compound & space group & theory & remark & calculated onset above band gap [eV] & onset of direct absorption at 10 per μm [eV] & direct absorption at 589 nm [per μm] & efficiency of an ideal solar cell 0.5 μm thick by direct absorption [%] \\
\hline
Ba$_2$Ni$_3$Fe$_8$Sb$_2$O$_{22}$ & C2/m & r2SCAN+U shifted to the HSE06 gap & - & 1.29 & 3.56 & 0.20 & 7.1 \\
CuC$_3$NH$_4$I & P-1 & r2SCAN+rVV10 shifted to the HSE06 gap & - & 0.37 & 2.89 & 0.00 & 11.4 \\
Rb$_2$BaCd$_2$Se$_4$ & C2/m & r2SCAN+rVV10 shifted to the HSE06 gap & - & 0.18 & 3.52 & 0.00 & 14.9 \\
BaMnCl$_5$ & Cc & r2SCAN+U+rVV10 shifted to the HSE06 gap & - & 0.07 & 2.91 & 0.00 & 12.5 \\
Ba$_2$TeSe$_2$ & I4/mmm & r2SCAN+rVV10 shifted to the HSE06 gap & - & 0.57 & 2.72 & 0.00 & 8.9 \\
KVBrCl$_6$ & C2 & r2SCAN+rVV10 shifted to the HSE06 gap & - & 0.03 & 3.77 & 0.00 & 10.6 \\
Pm$_2$TbYN$_4$ & P2/m & r2SCAN shifted to the HSE06 gap & 4f levels left out & 0.19 & 1.07 & 22 & 21.9 \\
Sr$_4$BiSbO & I4mm & r2SCAN+rVV10 shifted to the HSE06 gap & - & 0.14 & 2.29 & 7.3 & 26.1 \\